DFT results

Q: What does DFT (PBE) give for AlInN2 in R-3m?
A: The computed band gap is 1.96 eV.
In the lab, Al0.5In0.5N (alloy, wurtzite, P63mc) shows an optical gap of 2.56 eV (film, sputtered on sapphire, degenerate n-type 10^20-10^21 cm-3, Burstein-Moss shifted).